InGaS2 (space group Pmn21)
functional: r2SCAN meta-GGA
r2SCAN electronic dielectric constant: 8.07

NdAuS2 (space group R-3m)
functional: r2SCAN meta-GGA
r2SCAN electronic dielectric constant: 5.57